Calculated properties

With r2SCAN+rVV10, we obtain for a (023) slab of Cu$_{2}$ZnSiTeSe$_{3}$ (P1) a semilocal ionisation energy of 5.30 eV and a semilocal electron affinity of 4.08 eV. With r2SCAN+rVV10, we obtain for a (11$\bar{2}$0) slab of MgTiN$_{2}$ (R$\bar{3}$m) a semilocal ionisation energy of 4.26 eV and a semilocal electron affinity of 3.64 eV. Calculations on a (011) slab of SrAu$_{2}$GeSe$_{4}$ (C222$_{1}$) with r2SCAN+rVV10 yield a semilocal ionisation energy of 5.19 eV and a semilocal electron affinity of 4.52 eV. Calculations on a (010) slab of Cu$_{2}$HgSiSeS$_{3}$ (Pmn2$_{1}$) (against: water) with r2SCAN+rVV10 yield a semilocal ionisation energy of 5.15 eV and a semilocal electron affinity of 4.49 eV. Calculations on the (001) surface of Sr3Er2O5Cl2 (I4/mmm) (atoms: as cut) with r2SCAN meta-GGA (remark: 4f levels left out) yield a semilocal ionisation energy of 6.03 eV and a semilocal electron affinity of 1.97 eV. Calculations on a (010) slab of magnesium orthogermanate (Mg$_{2}$GeO$_{4}$) (Imma) with r2SCAN+rVV10 yield a semilocal ionisation energy of 6.54 eV and a semilocal electron affinity of 2.75 eV. Calculations on a (100) slab of Cu$_{3}$VO$_{6}$ (Cmc2$_{1}$) (against: InP) with r2SCAN meta-GGA yield a semilocal ionisation energy of 6.97 eV, a semilocal electron affinity of 6.23 eV, a barrier for electrons from InP without a hybrid of -1.89 eV, a barrier for holes from InP without a hybrid of 1.60 eV and a limiting barrier from InP without a hybrid of -1.89 eV. With r2SCAN+rVV10, we obtain for a (11$\bar{2}$0) slab of NZP-type calcium zirconium phosphate a semilocal ionisation energy of 9.96 eV and a semilocal electron affinity of 4.87 eV. Calculations on a (100) slab of Ba$_{2}$SmInSe$_{5}$ (Cmc2$_{1}$) (against: water) with r2SCAN+rVV10 (remark: 4f levels left out) yield a semilocal ionisation energy of 5.04 eV and a semilocal electron affinity of 3.52 eV. With r2SCAN meta-GGA, we obtain for a (100) slab of yttrium titanium oxysulfide (Y$_{2}$Ti$_{2}$O$_{5}$S$_{2}$) (I4/mmm) a semilocal ionisation energy of 5.22 eV and a semilocal electron affinity of 4.07 eV. Calculations on a (1110) slab of Cd$_{4}$BeTe$_{5}$ (I$\bar{4}$m2) with r2SCAN+rVV10 yield a semilocal ionisation energy of 5.37 eV and a semilocal electron affinity of 3.93 eV. With r2SCAN meta-GGA, we obtain for a (010) slab of MgAl$_{2}$GeN$_{4}$ (Pmn2$_{1}$) (remark: about 0.5 eV less on a face of like energy) a semilocal ionisation energy of 5.84 eV and a semilocal electron affinity of 1.73 eV. With r2SCAN+rVV10, we obtain for the (111) surface of Y3ScO6 (Ia-3) a semilocal ionisation energy of 6.23 eV and a semilocal electron affinity of 1.96 eV.